DFT results

formula & system & method & remark & total energy relative to the AbC AcB stacking [meV per unit cell] & interlayer distance between facing atomic planes [angstrom] \\
\hline
a bilayer of PtSSe (Se-Pt-S from the bottom) on SnS2 midway between AbC AcB and AbC BaC stacking & sites lettered from the bottom, anions in capitals, strained to a common lattice & rev-vdW-DF2 & not checked against measurements; sensitive to the choice of valence shells & 22.68 & 3.119 \\
bilayer of HfSSe (S-Hf-Se from the bottom) midway between AbC AcB and AbC BaC stacking & stacking sequence read from the bottom up, capital letters denote anions & rev-vdW-DF2 & not checked against measurements; sensitive to the choice of valence shells & 10.10 & 3.157 \\